Calculated properties

* AlB2-type yttrium diboride in P6/mmm, #191: r²SCAN unscreened plasma energy of free electrons 5.21 eV, least unscreened plasma energy over polarisations 4.80 eV, lowest plasmon 1.31 eV, width of clear window above plasmon 0.00 eV, sunlight absorbed by an opaque piece 54 %, daylight through a 10 nm film 48 %
* BaCuIO6 in P312: r2SCAN shifted to the HSE06 gap refractive index at long wavelengths 2.01, electronic permittivity 4.05, refractive index at 589 nm 2.14, birefringence at long wavelengths 0.179, birefringence at 589 nm 0.272, Abbe number 7.9